DFT results

Compound & Symmetry & Theory & L* value & CIELAB red-green coordinate a* & CIELAB b* & Metric chroma C*$_{ab}$ \\
\hline
Ca$_{4}$Ag$_{2}$In & #194 & r2SCAN & 83 & 2 & 14 & 14 \\
Zr2Rh2Ag & P4/mbm & r2SCAN & 74 & 2 & 0.00 & 2 \\
Y$_{2}$Ru$_{3}$Al & #166 & r2SCAN & 81 & 0.00 & 2 & 2 \\
AgSn & #194 & r2SCAN & 94 & -1 & 3 & 3 \\
Hf$_{2}$NbZn & #123 & r2SCAN & 74 & 4 & -2 & 5 \\
Ni$_{3}$PtSi$_{4}$ & #25 & r2SCAN & 77 & 0.00 & 3 & 3 \\
Ta$_{2}$Ni$_{3}$Al & #194 & r2SCAN & 81 & -1 & -1 & 1 \\
Ca$_{2}$Mn$_{2}$Si$_{2}$C & #139 & r2SCAN+rVV10 & 74 & -2 & 2 & 2 \\